Computed values

Formula	Space group	Case	Functional	Magnetic moment per atom [μB/atom]
orthorhombic HgVS2	Pmc2_1	in the ferromagnetic phase	DFT-LDA	0.00
monoclinic Co3Rh2PtNi2	Cm	-	HSE06 hybrid DFT	1.26
tetragonal RbMnCl3	P4/mbm	uud spin arrangement	DFT-LDA	0.33
rhombohedral GdOH	R-3m	at the lattice parameters of AcOH	DFT (PBEsol)	2.33
orthorhombic NiGaF5	Immm	at the lattice parameters of ZnGaF5	HSE06 hybrid DFT	0.29
tetragonal VZrS4	I-4	-	BEEF-vdW	0.17
tetragonal Fe6ZnGe	P4/mmm	-	GAM	1.94
trigonal CsScMnI6	P312	(0001) plane strained biaxially by +1.5%	r2SCAN meta-GGA	0.56